Computed values

compound	method	remark	surface exchange rate per path for the adatom at 25 °C [s⁻¹]	surface exchange rate per path for the adatom at 100 °C [s⁻¹]	surface exchange rate per path for the adatom at 250 °C [s⁻¹]	surface exchange rate per path for the adatom at 400 °C [s⁻¹]
adsorbed Ir monomer on compressively strained Cu(110) (3%, biaxial)	transition-state theory on RPBE with r2SCAN+rVV10's prefactor	not checked against measurements; the adatom is metastable, as it's lower once it enters or rearranges the surface; the adatom is partly embedded, or the surface buckles under it; the prefactor is assumed, and may be tenfold off; only a scale, as the barrier is under 3 kT	1.5e+12	1.9e+12	2.5e+12	2.9e+12